Relaxed structures from a DFT study of these cases:
- an N vacancy with added H near the interface of Si3N4 on the polar faces of GaN
- an N vacancy near the interface of Si3N4 on the polar faces of GaN

They can include metastable forms and reference structures, such as a clean host or a free molecule. Learned potentials proposed many of the starting structures, and made any amorphous part.

A periodic cell (Ga75H22N145Si50, charge -2), relaxed in HSE06:
292
Lattice="11.4786 0 0 -0.4415 11.4701 0 -0.2932 -0.2245 23.9293" pbc="T T T"
H 7.282 10.323 0.013
N 10.16 1.22 0.445
N 0.023 6.622 0.526
N 9.178 4.394 0.669
N 6.124 4.969 0.749
N 6.991 1.955 0.796
N 3.834 2.704 0.83
N 0.759 3.557 0.824
N 2.154 8.855 0.837
N 10.534 9.628 0.789
N 4.3 11.081 0.769
N 1.679 0.418 0.854
N 3.048 5.768 0.856
N 8.297 7.349 0.911
N 5.254 8.072 0.88
N 7.423 10.402 1.006
Ga 8.733 2.488 1.263
Ga 0.402 1.672 1.37
Ga 5.69 3.16 1.411
Ga 10.945 4.865 1.412
Ga 7.84 5.551 1.447
Ga 4.743 6.254 1.411
Ga 1.776 7.022 1.368
Ga 10.127 7.834 1.355
Ga 0.827 10.174 1.423
Ga 9.237 10.959 1.352
Ga 6.529 0.264 1.456
Ga 3.367 0.891 1.461
Ga 2.579 4.079 1.466
Ga 6.99 8.611 1.546
Ga 3.908 9.331 1.494
N 0.351 1.736 3.335
N 8.796 2.489 3.266
N 10.961 4.82 3.32
N 1.685 7.084 3.337
N 10.095 7.829 3.297
N 9.226 10.916 3.319
N 6.53 0.188 3.398
N 3.468 0.937 3.403
N 5.648 3.247 3.361
N 2.563 3.993 3.399
N 7.866 5.526 3.352
N 4.808 6.307 3.368
N 6.987 8.611 3.437
N 3.9 9.361 3.404
N 0.79 10.11 3.385
Ga 1.672 0.44 4.006
Ga 10.092 1.222 4.01
Ga 7.011 1.987 3.972
Ga 3.894 2.726 4.034
Ga 0.794 3.507 4.01
Ga 9.209 4.26 3.987
Ga 6.096 5.021 4.018
Ga 3.015 5.802 3.986
Ga -0.064 6.592 4.025
Ga 8.334 7.319 4.004
Ga 2.112 8.854 4.034
Ga 7.454 10.415 4.021
Ga 5.221 8.076 4.054
Ga 10.516 9.597 4.053
Ga 4.341 11.149 4.067
N 7.012 1.98 5.932
N 9.217 4.268 5.925
N 6.096 5.015 5.948
N 3.02 5.799 5.934
N -0.057 6.56 5.932
N 8.283 7.312 5.897
N 1.681 0.449 5.962
N 10.099 1.21 5.957
N 3.897 2.735 5.974
N 0.807 3.506 5.955
N 5.201 8.09 5.973
N 2.123 8.877 5.965
N 10.508 9.559 6.011
N 7.459 10.406 5.957
N 4.347 11.158 6.003
Ga 6.574 0.196 6.616
Ga 3.442 0.958 6.632
Ga 0.382 1.732 6.639
Ga 8.774 2.49 6.596
Ga 5.671 3.235 6.597
Ga 2.574 4.025 6.602
Ga 10.984 4.806 6.619
Ga 7.87 5.546 6.559
Ga 4.777 6.295 6.601
Ga 1.7 7.083 6.597
Ga 6.991 8.608 6.567
Ga 3.882 9.367 6.623
Ga 9.235 10.881 6.647
Ga 0.786 10.134 6.65
Ga 10.039 7.732 6.839
N 8.778 2.526 8.541
N 5.675 3.234 8.544
N 7.846 5.544 8.487
N 4.797 6.284 8.544
N 1.808 7.112 8.519
N 6.891 8.659 8.49
N 6.584 0.2 8.57
N 3.484 0.998 8.582
N 0.41 1.779 8.606
N 2.59 4.031 8.556
N 11.008 4.875 8.556
N 3.882 9.387 8.556
N 0.889 10.252 8.591
N 9.273 10.946 8.574
Ga 8.333 7.402 8.996
Ga 9.23 4.353 9.112
Ga -0.095 6.941 9.059
Ga 5.198 8.091 9.134
Ga 10.109 1.242 9.188
Ga 7.019 1.987 9.182
Ga 3.911 2.773 9.212
Ga 0.822 3.587 9.229
Ga 6.131 5.018 9.155
Ga 3.019 5.813 9.194
Ga 2.121 8.895 9.217
Ga 7.518 10.371 9.173
Ga 4.349 11.154 9.167
Ga 1.738 0.505 9.29
H 9.289 8.709 9.352
Ga 10.682 9.59 9.388
N 9.201 4.344 11.048
N -0.068 6.662 11.037
N 8.339 7.342 11.009
N 10.079 1.269 11.136
N 6.138 4.989 11.109
N 3.005 5.823 11.148
N 5.246 8.053 11.079
N 4.301 11.106 11.115
N 7.004 1.966 11.159
N 3.908 2.782 11.178
N 0.835 3.556 11.233
N 2.15 8.868 11.193
N 7.464 10.393 11.159
N 1.757 0.472 11.296
N 10.602 9.822 11.495
Ga 10.961 4.908 11.602
Ga 6.512 0.148 11.7
Ga 8.788 2.577 11.686
Ga 7.878 5.626 11.697
Ga 4.799 6.258 11.698
Ga 10.087 7.942 11.691
Ga 7.023 8.572 11.669
Ga 3.938 9.289 11.736
Ga 3.533 0.989 11.835
Ga 0.363 1.744 11.84
Ga 5.685 3.23 11.767
Ga 1.655 7.081 11.785
Ga 2.6 4.079 11.909
Ga 9.157 11.024 11.875
Ga 0.949 10.145 12.053
H 0.213 1.564 13.389
N 6.109 -0.021 13.536
H 3.915 1.177 13.466
N 8.94 2.948 13.552
N 10.794 5.196 13.571
N 8.071 5.759 13.633
N 5.007 6.092 13.603
N 9.982 7.798 13.619
N 6.981 8.267 13.584
N 1.393 7.141 13.735
N 4.061 8.665 13.749
N 2.946 4.268 13.801
N 5.575 3.14 13.863
N 9.006 0.02 13.965
H -0.013 4.531 13.969
N 1.611 9.828 13.996
H 6.541 3.38 14.101
Si 9.156 4.569 14.062
Si 8.396 7.4 14.129
H 4.269 9.602 14.123
Si -0.23 6.832 14.24
Si 5.497 7.599 14.179
Si 4.552 4.638 14.346
H 0.444 2.66 14.448
Si 5.539 1.315 14.518
Si 2.389 8.331 14.478
H 9.308 10.984 14.487
Si 6.944 11.192 14.624
Si 8.809 1.72 14.715
N 0.553 3.387 15.161
N 7.215 1.382 15.272
Si 2.173 3.902 15.264
Si 0.903 10.59 15.271
N 1.512 0.799 15.518
N 9.208 4.326 15.735
N 10.677 10.636 15.687
N 3.359 2.728 15.847
N 8.463 7.849 15.85
N 4.636 0.441 15.896
N 10.084 1.834 15.917
N 5.691 7.638 15.9
N 6.58 10.17 15.925
N -0.393 6.779 16.006
N 4.696 4.818 16.086
Si 10.609 3.455 16.16
N 2.802 8.028 16.179
Si -0.113 0.799 16.275
Si 3.016 1.166 16.279
H 9.057 5.12 16.339
N 1.945 5.242 16.405
Si 7.033 8.582 16.422
Si 9.802 7.575 16.882
Si 4.377 7.917 16.894
N 1.29 10.028 16.916
Si 5.261 10.857 16.903
H 6.381 2.014 17.03
Si 4.527 3.326 16.972
Si 0.485 5.745 17.141
Si 3.443 5.381 17.197
Si -0.364 10.194 17.304
N 4.246 9.564 17.528
N 11.061 4.206 17.606
Si 2.513 9.149 17.595
N 5.677 2.332 17.704
H 6.807 6.043 17.832
N 2.586 1.345 17.927
N 10.3 8.905 17.934
N -0.153 0.309 18.006
N 9.397 6.428 18.083
N 4.065 6.684 18.098
N 7.081 8.758 18.143
N 6.841 0.109 18.168
N 3.499 3.991 18.201
H 2.03 0.609 18.332
N 0.6 6.736 18.582
H 8.748 2.132 18.651
Si 7.927 5.985 18.784
Si 2.671 2.719 18.933
Si 7.361 10.35 18.867
Si 10.058 3.882 19.038
Si 5.899 1.267 19.137
N 9.643 2.2 19.123
N 8.35 4.419 19.327
N 2.111 8.83 19.333
Si 10.359 0.676 19.419
Si 10.564 6.504 19.365
N 8.971 10.662 19.495
Si 10.103 9.286 19.63
Si 6.498 8.115 19.705
Si 4.273 6.266 19.814
N 4.974 -0.076 19.945
Si 1.598 7.251 19.931
N 1.297 3.019 19.96
N 3.809 2.281 20.119
N 10.925 4.968 20.067
N 5.423 4.892 20.169
N 7.493 6.849 20.236
N 6.392 2.472 20.348
N 2.561 5.848 20.265
N 9.892 7.763 20.311
N 4.894 7.913 20.264
N 6.634 9.744 20.306
Si 7.106 4.037 20.426
N 2.136 0.306 20.5
Si 1.117 4.645 20.605
N -0.029 9.878 20.579
Si 1.717 10.05 20.568
Si 4.892 3.352 20.749
Si 3.77 0.72 20.794
Si 4.78 9.732 20.792
Si 1.128 1.589 21.047
N 10.988 0.921 21.135
H -0.385 10.693 21.092
N 0.69 7.347 21.541
Si 8.687 7.357 21.459
H 0.146 8.206 21.491
N 3.139 9.878 21.66
Si 7.257 10.079 21.905
N 8.368 0.263 22.152
N 7.36 4.288 22.162
N 0.764 4.814 22.311
N 9.538 6.01 22.347
N 8.192 8.727 22.305
N 4.514 3.618 22.404
N 5.527 10.139 22.388
H 7.573 0.796 22.52
N 4.072 0.926 22.467
Si 9.806 1.24 22.515
N 1.674 2.29 22.528
N 10.119 3.016 22.516
H 5.488 6.098 22.548
Si -0.174 6.221 22.642
Si 8.965 4.379 22.831
Si 5.782 4.703 22.935
Si 3.424 2.391 23.043
Si 0.375 3.338 23.038
Si 4.052 10.818 22.954
H 1.907 8.643 23.748
H 10.178 9.401 23.701
H 7.958 7.28 23.832
H 4.992 7.901 23.793
